Simulation summary

crystal; symmetry; method; result
Co₆Ge₂B; Amm2, no. 38; r2SCAN; volume 11 Å³/atom
ordered Mg₀.₅Zn₀.₅Te₀.₅Se₀.₅; P3m1, no. 156; r2SCAN; calculated band gap 2.2 eV